{"formula": "chalcopyrite CdSnAs2", "xc": "r2SCAN+rVV10", "net moment [μB per atom]": 0.00}
{"formula": "Sr2TeF2", "sg": "#139", "xc": "HSE", "net moment [μB per atom]": 0.00}